First-principles data

[r2SCAN+rVV10] NO adsorbed on amorphous HfO2 with 6.7 OH per nm², coverage 0.84 per nm², intact (remark: one small patch, and a learned potential made the glass): shortest N_ads–Hf_surf bond distance = 2.65 Å, maximum adsorption-induced N–O bond length change = -0.001 Å